DFT results

Q: What does MS-B86bl give for AuInSn intermetallic (P4_2/mmc, #131)?
A: The formation enthalpy is -0.26 eV/atom.

Q: What does DFT (PBEsol) give for Lu6N3S2O (C2/m, #12)?
A: The formation enthalpy is -2.07 eV/atom.

Q: What does HSE06 hybrid DFT give for Hf4V2CN (P-3m1, #164)?
A: The formation enthalpy is -0.62 eV/atom.

Q: What does DFT-LDA give for ZnGa3Al4 intermetallic (Imm2, #44) (remark: doubtful: it includes the strain energy of another functional's geometry)?
A: The formation enthalpy is 0.06 eV/atom.